{"formula": "HfMn5As4", "sg": "Cm", "xc": "GGA-PBE", "N(E) within ~0.4 eV of EF [states/eV per atom]": 0.696, "electron spin polarization in an energy window around EF [%]": -9.68, "maximum atom-resolved spin moment [μ_B]": 3.092}